DFT results

Within r2SCAN+D3(BJ), N_Se (site 1 of 2) in NbSe₂ (space group P6₃/mmc) (12.5% N) is found to have a lattice constant a of 3.417 Å, a lattice constant c of 24.46 Å, a mean distance from the doped site to its 3 nearest neighbours of 2.069 Å and a change in volume per atom of -5.217 %.
Within r2SCAN+rVV10, Sc_Pt in isoferroplatinum (FePt₃) (16.7% Sc) (remark: not the ground state) is found to have a density of states within about 0.4 eV of the Fermi level of 0.600 states/eV per atom, a spin polarisation near the Fermi level of -35.70 %, a net spin moment of the cell of 7.484 μB and a largest spin moment on one atom of 3.243 μB.